Calculated properties

* CuPd2F6 (space group P21/c, No. 14): r2SCAN largest atomic moment 1.35 μB, magnetisation 0.00 T, lead of parallel spins over the best other order -82 meV per magnetic atom
* SbSe2 (space group C2/m, No. 12): r²SCAN+rVV10 energy of formation -0.22 eV per atom
* Mn2Pd2H (space group Cmce, No. 64): r2SCAN volume 12.5 Å³ per atom
* TiTaCr (space group C2): r2SCAN net moment 0.02 μB per atom